Simulation summary

According to PBEsol, Ba2SF2 (P-3m1) has a low-frequency dielectric constant of 10.1.

According to PBEsol+DMFT, W2MoGeC4 (P3m1, no. 156) (-1% (11-20) biaxial strain) has a highest long-lived on-site d-electron moment in the paramagnetic (PM) phase of 0.198 μ_B, a largest instantaneous d-shell magnetic moment of 1.761 μ_B and a mass enhancement factor of 1.073.

At the PET-MAD-S 1.6+D3(BJ) (machine-learned potential) level, Fr2AgAsCl6 (Fm-3m, no. 225) (-1.2% (001) biaxial strain) shows a ΔE vs. the undeformed cell of 2.105 meV per atom and a half-trace of the in-plane stress tensor (compression negative) of -1.012 GPa.

According to r2SCAN, YSi2 (yttrium disilicide) (P6/mmm, no. 191) (+0.8% axial strain in the [0001] direction) has a lowest optical-branch frequency at the BZ center (negative for an imaginary mode) of 125.5 cm-1.

At the HSE06 level, NbW (Fd-3m, no. 227) (-2% axial strain in the [001] direction) shows a lowest optical-branch frequency at the BZ center (negative for an imaginary mode) of 175.1 cm-1.

At the r2SCAN+D3(BJ) level, MgHg2SeTe2 (P3m1) shows an E_f of -0.46 eV atom⁻¹.

According to r2SCAN, BeHgZnSe3 (Imm2) has a lowest optical-branch frequency at the BZ center (negative for an imaginary mode) of 27.69 cm-1.

According to r2SCAN, Ru3LiSi2 (P4/mmm, no. 123) (cell parameters taken from Ru3ZnSi2) has a ρλ along the c-axis of 17.47 10⁻¹⁶ Ω m².

According to HSEsol, Ca2OS (R-3m, no. 166) has a calculated band gap Eg of 3.19 eV.

According to PET-OMAD-S (machine-learned potential), ordered HgSe0.625Te0.375 (P3m1, no. 156) has a volume of 31.0 Å^3/atom.

According to PBEsol, Mg2SiGeP3Bi (P1, no. 1) has a volume of 23.6 Å^3/atom.

At the PET-OMAD-S (machine-learned potential) level, Pb6Se3TeS2 (C2/m, no. 12) shows a volume of 28.4 Å^3/atom.